H at the Σ5 (210)[001] symmetric tilt grain boundary in fcc Al, 1.12 solute atoms per nm² | r²SCAN (remark: this method missed its lab check) | segregation energy at the most favorable segregation site, referenced to the lowest-energy bulk Al site (negative means segregation is favorable) -0.36 eV